Calculated properties

DFT-LDA gives AgAuAl2O4 in P-6m2 (at 10 GPa) a theoretical band gap of 0.58 eV.
r²SCAN+D4 gives tetragonal Mg2SiTe4 in I-42m a theoretical band gap of 1.87 eV.
SevenNet-0 (machine-learned potential) predicts that orthorhombic barium zinc silicide Ba2ZnSi in Amm2 has a bulk modulus of 24 GPa.
HSE06 hybrid DFT gives Zn2LaSi2 in P4/mmm a theoretical band gap of 0.00 eV.
MEAM (force field) predicts that tetragonal Pd-Cu compound PdCu4 in I4/m has a bulk modulus of 156 GPa.
DD-RSH-CAM predicts that monoclinic In2S3 (indium sulfide) in C2/m has a theoretical smallest direct gap of 2.147 eV. Experiment gives In2S3 (β, tetragonal, spinel type, I41/amd) a smallest direct gap of 2.03 eV.
r2SCAN meta-GGA predicts that orthorhombic La2Se3S in Imm2 has a density of 5.189 g/cm³, a mean distance to the nearest neighbour of 2.713 Å, a lattice constant a of 4.313 Å, a lattice constant b of 13.80 Å, a lattice constant c of 5.881 Å and a mean distance from Se to its nearest neighbour of 2.713 Å.
DFT (PBEsol) gives tetragonal Al3P2As in I-4m2 (at 1 GPa) a theoretical smallest direct gap of 1.728 eV.
r2SCAN meta-GGA gives hexagonal lanthanum palladium telluride LaPdTe in P-6m2 (remark: without LO-TO splitting) a highest zone-center phonon frequency of 182 cm-1.
HSE06 hybrid DFT predicts that tetragonal Fe-Ag compound Fe4Ag5 in I4/mmm (using the Fe4Pt5 cell parameters) has a net magnetic moment of 1.32 μB/atom.
HSE06 hybrid DFT predicts that monoclinic magnesium zinc cadmium telluride MgZn2CdTe4 in Pm (remark: doubtful: it includes the strain energy of another functional's geometry) has an energy of mixing from MgZn3Te4 and MgCd3Te4 in the Amm2 structure of 8.805 meV/atom.
N12 gives tetragonal silver zinc titanium telluride Ag2ZnTiTe4 in I-4 a hole mass (harmonic mean over directions) of 0.482 m_e.
HSE12 gives monoclinic Ta-Nb-W-Ru compound TaNbWRu3 in Pm a density of states within about 0.2 eV of the Fermi level of 0.174 states/eV per atom.
PET-OMat-S (machine-learned potential) predicts that V3TiC2Ge2 in P3m1 has a volume of 12.2 Å³/atom.
r2SCAN meta-GGA predicts that orthorhombic zinc vanadium oxide ZnVO3 in Cmcm has a volume of 13.9 Å³/atom.
r2SCAN meta-GGA predicts that trigonal Ti2Si3C5 in P3m1 has a mean electron effective mass of 0.67 m_e.
HISS+SOC predicts that Ca2PtAuP2 in P-6m2 (remark: without LO-TO splitting) has a highest zone-center phonon frequency of 301 cm-1.
MS-B86bl gives rhombohedral Eu3MgSe2Te2 in R3m a density of states within about 0.2 eV of the Fermi level of 1.376 states/eV per atom, a spin polarisation near the Fermi level of 99.80 % and a largest spin moment on one atom of 6.635 μB.
MS2 predicts that hexagonal titanium gold nitride Ti3AuN2 in P63/mmc (remark: doubtful: it includes the strain energy of another functional's geometry) has a formation energy of -1.39 eV/atom.
DFT (PBEsol) gives trigonal magnesium mercury telluride MgHgTe2 in P3m1 (at 2 GPa) (remark: without LO-TO splitting) a highest zone-center phonon frequency of 263 cm-1.
PET-OMAD-S (machine-learned potential) predicts that cubic copper bismuth sulfide Cu3BiS4 in P-43m has a volume of 19.7 Å³/atom.
MS2 gives hexagonal Ni-Sn compound NiSn in P63/mmc a theoretical band gap of 0.00 eV.
DFT (PBEsol) gives hexagonal palladium indium germanide Pd3In2Ge in P6/mmm a lowest optical phonon at the zone centre (negative if imaginary) of -107.3 cm⁻¹.
r2SCAN meta-GGA gives monoclinic NbSO in Pm a theoretical band gap of 0.00 eV.